compound, case, functional, remark, "E_seg of Dy from mid-film, negative = favorable [eV per Dy]"
unsupported 6-cation-layer (100) slab cleaved from ferroelectric o-HfO2 (Pca21), "c as the polar axis, adsorbate-free 1×2 supercell of area 51 Å² containing 2 Dy_Hf and 1 V_O, dopants in the first cation layer from the surface", PBEsol on r²SCAN+rVV10 geometries, the same calculation in r2SCAN+rVV10 missed its lab check; the doped film is only metastable; the doped film is only metastable with the dopants in the middle; includes a rearrangement of a face with the dopants in the middle, -0.548